DFT results

At the r2SCAN level, Ba4ZnTiTa2O12 (P4/mmm, #123) shows an electrons per atom (filled shells, Ba 5p) of 5.9, a band centre from the valence band top (filled shells, Ba 5p) of -10.70 eV, an electrons per atom (filled shells, Zn 3d) of 9.9, a band centre from the valence band top (filled shells, Zn 3d) of -4.25 eV, an electrons per atom (filled shells, Ti 3d) of 2.0 and a band centre from the valence band top (filled shells, Ti 3d) of -3.65 eV.